Crystal	System	Method	Remark	IR intensity per cell with the field normal to the surface [km/mol]
amorphous SiO₂ with a surface OH density of 4.1 nm⁻²	band of the C-C stretch of CH3 bonded to C (mixed with the N-C stretch of CH3 bonded to N; the higher in wavenumber of 2 such; one mode per cell) at the reacting site before the step O-H* + O-Hf(NEtMe)3* → (O)2Hf(NEtMe)2* + HNEtMe (earlier: Hf(NEtMe)4 binds at O-H and loses NEtMe as HNEtMe), 1.5 nm² per periodic cell	rev-vdW-DF2	not checked against measurements; one small patch, and a learned potential made the glass	3.5